r²SCAN+rVV10 on r²SCAN geometries gives (100) cleavage through a layer of substitutional Si on Mo sites in Mo [Im3̄m, no. 229] (Si coverage 2.52 atoms nm⁻² or 1 per 4 primitive 1×1 cells, no net cell charge, cleavage through a 1.58 Å interlayer gap) (remark: not checked against measurements; r2SCAN probably overstates the clean faces' magnetism) a rigid ΔW_sep per Si atom (doped minus pure crystal) of -1.60 eV, a σ_max of the rigid traction–separation curve (estimated at the r²SCAN peak position) of 42.6 GPa and a relative change in peak traction compared with the pure crystal, estimated at the r2SCAN peak opening of -4.5 %.